Compound; Symmetry; Case; Theory; Total magnetization of the cell [μ_B]; Maximum site-projected spin moment [μ_B]
Hf3SnO8; No. 3; In(Hf) (site 1 of 3), site fraction 1/6; HSE06 hybrid DFT; 1; 0.315
VNCl4; P-1; neutral N interstitial, 36-atom cell; r2SCAN+rVV10; 3; 1.647